the gas-phase ion-pair formation e⁻ + SiEt(NMe2)3 → Si(NMe2)3⁺ + C2H5⁻ + e⁻ by r²SCAN-D4//ωB97X-D3(BJ) (remark: not checked against measurements) -> thermochemical onset at 0 K 8.79 eV
gas-phase dissociative electron attachment e⁻ + BH(OEt) → B(OEt)⁻ (as loosely held pieces) + H by CCSD(T)//ωB97X-D3(BJ) (remark: not checked against measurements) -> thermochemical onset at 0 K 1.46 eV
the gas-phase dissociative ionization e⁻ + TaOBr → TaBr + O⁺ + 2 e⁻ by B2GP-PLYP-D3(BJ)//ωB97X-D3(BJ) (remark: not checked against measurements; a ground state's spin is unsure; spin-contaminated) -> thermochemical onset at 0 K 21.83 eV
gas-phase dissociative ionization e⁻ + benzotriazole → C6H4N3⁺ (SMILES c1ccc2c(c1)[N]N=N2) + H + 2 e⁻ by r²SCAN-D4//ωB97X-D3(BJ) (remark: a ground state's spin is unsure) -> thermochemical onset at 0 K 13.55 eV
the gas-phase dissociative electron attachment e⁻ + HfMe2 → HfMe + CH3⁻ by B2GP-PLYP-D3(BJ)//ωB97X-D3(BJ) (remark: not checked against measurements; the spin-orbit correction may lower a closed shell slightly too much) -> thermochemical onset at 0 K 3.07 eV
gas-phase dissociative ionization e⁻ + Zr(MeCp)2Me(OMe) → Zr(MeCp)2(OMe) + CH3⁺ + 2 e⁻ by r²SCAN-D4//ωB97X-D3(BJ) (remark: not checked against measurements) -> thermochemical onset at 0 K 12.46 eV
the gas-phase dissociative ionization e⁻ + MoMeF2 → MoF2 + CH3⁺ + 2 e⁻ by B2GP-PLYP-D3(BJ)//ωB97X-D3(BJ) (remark: not checked against measurements) -> thermochemical onset at 0 K 12.39 eV
gas-phase negative ion formation via e⁻ + WH5 → WH4 + H⁻ by B2GP-PLYP-D3(BJ)//ωB97X-D3(BJ) (remark: not checked against measurements) -> thermochemical onset at 0 K 1.78 eV
gas-phase dissociative electron attachment e⁻ + GaH3(OMe2) → GaH3⁻ + Me2O by CCSD(T)//ωB97X-D3(BJ) (remark: not checked against measurements) -> thermochemical onset at 0 K 0.40 eV
the gas-phase dissociative ionization e⁻ + GeO(OH)2 → GeO(OH)⁺ + OH + 2 e⁻ by r²SCAN-D4//ωB97X-D3(BJ) (remark: not checked against measurements) -> thermochemical onset at 0 K 13.16 eV
gas-phase dissociative ionization e⁻ + AlCl2(OMe) → AlCl(OMe)⁺ + Cl + 2 e⁻ by CCSD(T)//ωB97X-D3(BJ) (remark: not checked against measurements) -> thermochemical onset at 0 K 12.34 eV
the gas-phase dissociative electron attachment e⁻ + TeO2Br2 → TeOBr2⁻ + O by r²SCAN-D4//ωB97X-D3(BJ) (remark: not checked against measurements) -> thermochemical onset at 0 K -0.73 eV
gas-phase dissociative ionization e⁻ + Ti(OiPr)2 → Ti(OiPr) + OiPr⁺ (rearranged) + 2 e⁻ by ωB97M-V//ωB97X-D3(BJ) (remark: not checked against measurements; a ground state's spin is unsure) -> thermochemical onset at 0 K 10.52 eV
the gas-phase dissociative electron attachment e⁻ + GaEtCl2 → GaEtCl + Cl⁻ by r²SCAN-D4//ωB97X-D3(BJ) (remark: not checked against measurements) -> thermochemical onset at 0 K 0.75 eV
the gas-phase dissociative electron attachment e⁻ + CF2Cl → CF2⁻ + Cl by ωB97M-V//ωB97X-D3(BJ) (remark: not checked against measurements) -> thermochemical onset at 0 K 1.86 eV
ionizing electron–InCl(OH)2 collision in the gas phase that yields the InCl(OH) cation, a neutral OH fragment and 2 free electrons by r²SCAN-D4//ωB97X-D3(BJ) (remark: not checked against measurements) -> thermochemical onset at 0 K 11.37 eV